- PbTiGeO5 (space group C2/c): DFT-r2SCAN (remark: doubtful: two programs disagree under PBEsol) min. O–1NN distance 1.760 Å
- monoclinic C22H18N4O6S2 (space group #14): HSE06+D3 min. O–1NN distance 1.221 Å, longest O bond length in the first coordination shell 1.228 Å
- monoclinic Sr2WTiO6 (space group #12): DFT-PBEsol min. O–1NN distance 1.959 Å, longest O bond length in the first coordination shell 1.971 Å
- monoclinic C16H11BrO (space group #14): HSE06+D3 min. O–1NN distance 1.213 Å, longest O bond length in the first coordination shell 1.213 Å
- monoclinic MgBi2O4 (space group #12): DFT-HSE06 min. O–1NN distance 2.033 Å, longest O bond length in the first coordination shell 2.334 Å
- SrTi3O7 (space group P21/m): DFT-r2SCAN min. O–1NN distance 1.772 Å, longest O bond length in the first coordination shell 2.334 Å
- orthorhombic selenium dioxide (space group #26), +1.5% (100) biaxial strain: HSE06+D3 (remark: doubtful: two programs disagree under rev-vdW-DF2) min. O–1NN distance 1.616 Å
- C29H23OP (space group Cc): rVV10 min. O–1NN distance 1.512 Å, longest O bond length in the first coordination shell 1.512 Å
- monoclinic KLiZnO2 (space group #12): DFT-r2SCAN min. O–1NN distance 1.916 Å, longest O bond length in the first coordination shell 2.119 Å
- monoclinic Zr2N2O (space group #12): DFT-r2SCAN min. O–1NN distance 2.206 Å, longest O bond length in the first coordination shell 2.453 Å
- monoclinic Ca2WSeO8 (space group #13): DFT-HSE06 min. O–1NN distance 1.646 Å, longest O bond length in the first coordination shell 1.786 Å
- monoclinic K2TaNbO6 (space group #8): DFT-r2SCAN min. O–1NN distance 1.887 Å, longest O bond length in the first coordination shell 2.130 Å
- CaGa4O7 (space group C2/c): DFT-r2SCAN min. O–1NN distance 1.809 Å, longest O bond length in the first coordination shell 1.886 Å
- C4H10N12O8 (space group C2/c): r2SCAN+D3(BJ) min. O–1NN distance 0.979 Å, longest O bond length in the first coordination shell 1.462 Å
- monoclinic VMo2NbO8 (space group #10): DFT-r2SCAN min. O–1NN distance 1.918 Å, longest O bond length in the first coordination shell 2.042 Å
- monoclinic C32H22O2 (space group #14): HSE06+D3 min. O–1NN distance 1.360 Å, longest O bond length in the first coordination shell 1.366 Å
- alpha-carbon monoxide (space group #198), uniaxial strain ∥ [001]: -3.6%: HSE06+D3 (remark: doubtful: two programs disagree under rev-vdW-DF2) min. O–1NN distance 1.131 Å, longest O bond length in the first coordination shell 1.131 Å, ⟨ε_⊥⟩ 1.813 %
- tetragonal tungsten trioxide (space group #130), uniaxial strain ∥ [001]: -1.5%: DFT-PBEsol min. O–1NN distance 1.780 Å, longest O bond length in the first coordination shell 1.903 Å
- monoclinic PtSi2O4 (space group #14): r2SCAN+rVV10 min. O–1NN distance 1.755 Å, longest O bond length in the first coordination shell 2.193 Å
- alpha-oxygen (space group #12): rVV10 min. O–1NN distance 1.228 Å, longest O bond length in the first coordination shell 1.228 Å
- cubic Ba2IrO6 (space group #225), +3% (110) biaxial strain: DFT-r2SCAN (remark: doubtful) min. O–1NN distance 1.862 Å, longest O bond length in the first coordination shell 1.876 Å
- Ba2BiTaO6 (space group C2/m): DFT-PBEsol min. O–1NN distance 1.996 Å, longest O bond length in the first coordination shell 1.996 Å
- monoclinic CH7N7O4 (space group #7): r2SCAN+D3(BJ) min. O–1NN distance 1.222 Å, longest O bond length in the first coordination shell 1.244 Å
- monoclinic Na5NpO6 (space group #12): DFT-r2SCAN min. O–1NN distance 1.997 Å, longest O bond length in the first coordination shell 2.045 Å
- C6H15N3O7 (space group P21): rVV10 min. O–1NN distance 1.087 Å, longest O bond length in the first coordination shell 1.405 Å
- monoclinic CuNbO3 (space group #12): DFT-HSE06 min. O–1NN distance 1.775 Å, longest O bond length in the first coordination shell 2.044 Å
- monoclinic ordered Ta1.5Nb0.5O5 (space group #8): DFT-r2SCAN min. O–1NN distance 1.876 Å, longest O bond length in the first coordination shell 2.208 Å
- monoclinic C4H9NO4Se (space group #7): HSE06+D3 min. O–1NN distance 1.037 Å, longest O bond length in the first coordination shell 1.273 Å
- β-vanadium pentoxide: r2SCAN+D3(BJ) min. O–1NN distance 1.575 Å, longest O bond length in the first coordination shell 1.873 Å